[LDA on r2SCAN+rVV10 geometries] isolated slab with 6 metal-atom layers built from bulk ferroelectric Pca21 Hf0.5Zr0.5O2 in the (001) orientation, polar axis c, Hf and Zr in alternate planes, 1×2 cell, with 2 × (OH⁻ added on the positive face and H⁺ added on the negative face), doped with 1 La for Hf and 1 F for O per 53 Å² cell, dopants in the outermost cation layer at the polarization's positive face (remark: the same calculation in r2SCAN+rVV10 missed its lab check; includes a lasting rearrangement of the host with the dopants in the middle; includes a rearrangement of a face with the dopants in the middle): segregation energy from the film's middle (negative if favorable) = -1.258 eV per La